Compound & Space group & Theory & Result \\
\hline
Ba$_{2}$TcF$_{8}$ (barium technetium fluoride) & C2/m, No. 12 & r2SCAN & principal component of the electric field gradient at the barium site 13.6 ×10²¹ V/m²; EFG asymmetry parameter η at the Ba site 0.19; magnitude of the Ba quadrupole coupling constant 77.7 MHz; highest nuclear quadrupole resonance frequency of barium 39.1 MHz; principal component of the electric field gradient at the technetium site -6.87 ×10²¹ V/m²; EFG asymmetry parameter η at the Tc site 0.30 \\
Sr-Pd-In compound SrPd$_{2}$In$_{3}$ & Cmcm, No. 63 & r2SCAN & principal component of the electric field gradient at the strontium site -5.34 ×10²¹ V/m²; EFG asymmetry parameter η at the Sr site 0.07; magnitude of the Sr quadrupole coupling constant 39.4 MHz; highest nuclear quadrupole resonance frequency of strontium 6.56 MHz; principal component of the electric field gradient at the palladium site -3.72 ×10²¹ V/m²; EFG asymmetry parameter η at the Pd site 0.17 \\
AgC$_{2}$N$_{3}$ (silver dicyanamide) & Pnma, No. 62 & r2SCAN+rVV10 & principal component of the electric field gradient at the silver site -20.8 ×10²¹ V/m²; EFG asymmetry parameter η at the Ag site 0.22 \\
Sr3AlP3 & Cmce & r2SCAN+rVV10 & principal component of the electric field gradient at the aluminum site 0.71 ×10²¹ V/m²; EFG asymmetry parameter η at the Al site 0.90; magnitude of the Al quadrupole coupling constant 2.50 MHz; highest nuclear quadrupole resonance frequency of aluminum 0.672 MHz \\
C$_{6}$H$_{14}$AgClN$_{2}$O$_{4}$ & P2$_{1}$/m, No. 11 & r2SCAN+rVV10 & principal component of the electric field gradient at the silver site -25.4 ×10²¹ V/m²; EFG asymmetry parameter η at the Ag site 0.22; principal component of the electric field gradient at the nitrogen site -5.37 ×10²¹ V/m²; EFG asymmetry parameter η at the N site 0.35; magnitude of the N quadrupole coupling constant 2.65 MHz; highest nuclear quadrupole resonance frequency of nitrogen 2.22 MHz \\
Y6C2OSe3 & C2/m & r2SCAN & principal component of the electric field gradient at the carbon site -0.18 ×10²¹ V/m²; EFG asymmetry parameter η at the C site 0.46; principal component of the electric field gradient at the oxygen site 0.83 ×10²¹ V/m²; EFG asymmetry parameter η at the O site 0.60; magnitude of the O quadrupole coupling constant 0.515 MHz; highest nuclear quadrupole resonance frequency of oxygen 0.146 MHz \\
La-Ni-Rh-Ga compound LaNiRhGa$_{2}$ & P4/nmm, No. 129 & r2SCAN & principal component of the electric field gradient at the lanthanum site 2.42 ×10²¹ V/m²; EFG asymmetry parameter η at the La site 0.00; magnitude of the La quadrupole coupling constant 12.1 MHz; highest nuclear quadrupole resonance frequency of lanthanum 2.58 MHz; principal component of the electric field gradient at the nickel site 3.30 ×10²¹ V/m²; EFG asymmetry parameter η at the Ni site 0.00 \\
Sc3RuAu2 & P4/mmm & r2SCAN & principal component of the electric field gradient at the ruthenium site 6.27 ×10²¹ V/m²; EFG asymmetry parameter η at the Ru site 0.00; magnitude of the Ru quadrupole coupling constant 69.7 MHz; highest nuclear quadrupole resonance frequency of ruthenium 20.9 MHz \\
Ca-La-Zn compound CaLa$_{2}$Zn$_{2}$ & Cmcm, No. 63 & r2SCAN & principal component of the electric field gradient at the calcium site 1.17 ×10²¹ V/m²; EFG asymmetry parameter η at the Ca site 0.26; magnitude of the Ca quadrupole coupling constant 1.15 MHz; highest nuclear quadrupole resonance frequency of calcium 0.245 MHz \\
Ba-Ag-Zn-Ga compound Ba$_{2}$AgZn$_{4}$Ga$_{3}$ & P-4m2, No. 115 & r2SCAN & principal component of the electric field gradient at the barium site -3.74 ×10²¹ V/m²; EFG asymmetry parameter η at the Ba site 0.13; magnitude of the Ba quadrupole coupling constant 21.4 MHz; highest nuclear quadrupole resonance frequency of barium 10.7 MHz; principal component of the electric field gradient at the silver site 11.4 ×10²¹ V/m²; EFG asymmetry parameter η at the Ag site 0.00 \\
AgCoPtO$_{4}$ (silver cobalt platinum oxide) & Imma, No. 74 & r2SCAN+U & principal component of the electric field gradient at the silver site 7.15 ×10²¹ V/m²; EFG asymmetry parameter η at the Ag site 0.99; principal component of the electric field gradient at the cobalt site 3.15 ×10²¹ V/m²; EFG asymmetry parameter η at the Co site 0.05; magnitude of the Co quadrupole coupling constant 31.9 MHz; highest nuclear quadrupole resonance frequency of cobalt 6.84 MHz \\
LiNp$_{2}$F$_{8}$ (lithium neptunium fluoride) & C2/m, No. 12 & r2SCAN+U & principal component of the electric field gradient at the lithium site 0.30 ×10²¹ V/m²; EFG asymmetry parameter η at the Li site 0.03; magnitude of the Li quadrupole coupling constant 0.287 MHz; highest nuclear quadrupole resonance frequency of lithium 0.143 MHz \\